Calculated properties

With PBEsol+DMFT, we obtain for Lu$_{Pt}$ in MgAgAs-type TiPtGe (6.25% Lu doping) a maximum long-time d-shell magnetic moment in the paramagnetic phase of 0.670 μB and a maximum instantaneous local moment of a d shell of 1.650 μB.

Calculations on v$_{Mg}^{0}$ in MgY$_2$Ga$_2$ [P4/mbm, #127] (calculated in a cell of 30 atoms) with r2SCAN yield a N(E) within ~0.4 eV of E$_F$ of 0.690 states/eV per atom.

Calculations on a neutral Ge vacancy in Y4Ir7Ge6 [Im-3m] (34-atom cell, from the pure elements) with r2SCAN yield a formation enthalpy of 3.10 eV.

With LDA, we obtain for a two-dimensional crystal of ZrTi$_3$Te$_8$ [R$\bar{3}$m, #166] (N = 3 layers) a calculated band gap of 0.00 eV.